Simulation summary

Within HSE06, Co2Pt5Ni5 [C2/m] (remark: doubtful: the cell isn't fully relaxed) is found to have a density of states within about 0.4 eV of the Fermi energy of 0.366 states/eV per atom, a degree of spin polarisation around EF of -36.70 % and a largest local magnetic moment (spin contribution) of 2.396 Bohr magnetons.